Calculated properties

Task: estimate the PET-OMAD-S (machine-learned potential) result for ordered Si0.25Ge0.75O2 (P-4, #81).
Answer: energy of mixing from SiO2 and GeO2 in the I-42d structure 8.805 meV/atom